First-principles data

- SnGe (space group P4/nmm), B substituting for Ge, 1 in 16: DFT (PBE) electronic density of states near the Fermi level (within about 0.4 eV) 0.522 states/eV per atom
- CoFeB₂(100) (space group Pmn2₁), t_film = 6.0 Å: DFT (PBE) surface energy σ 3.02 J/m2
- TiHfSbP(112̄0) (space group P6₃mc), t_film = 3.7 Å: DFT (PBE) surface energy σ 1.06 J/m2
- Ag3CrO4Br (space group P4/nmm): DFT-LDA (remark: doubtful) mean clamped-ion dielectric constant 7.783, n∞ (orientational average) 2.790
- ordered PbTe₀.₇₅S₀.₂₅ (space group Pm3̄m): PET-OMAD-S (machine-learned potential) heat of formation -0.36 eV per atom
- Al2PAs (space group P3m1), Hg substituting for Al (next to 3 As and 1 P), 1 in 18: PBE+D3 (remark: doubtful: it includes the strain energy of another functional's geometry) substitutional energy 2.08 eV
- GaInPSb(112̄0) (space group P3m1), t_film = 6.3 Å: DFT (PBEsol) surface energy σ 0.35 J/m2
- AlInCu₂O₄(101̄0) (space group P3̄m1), t_film = 8.0 Å: DFT (PBEsol) calculated min. direct gap 1.011 eV
- ordered SnS₁.₅Se₀.₅ (space group Cm), nanosheet, 2 layers thick: PBE0@PBE (remark: doubtful) electron affinity 4.59 eV
- ordered Ge₁.₅Si₁.₅N₄ (space group Imm2): DFT (r2SCAN) calculated widest DOS gap near the Fermi level EF 2.556 eV, calculated electronic gap between occupied and empty levels 2.556 eV
- ordered Si₀.₅Ge₀.₅ (space group I4̄m2), Al_Si (next to 2 Ge and 2 Si), 1/15 substitution: DFT (r2SCAN) substitutional energy 0.61 eV
- indium arsenide (InAs), (110)-oriented film, thickness ≈ 9 Å: LAK electron affinity 3.85 eV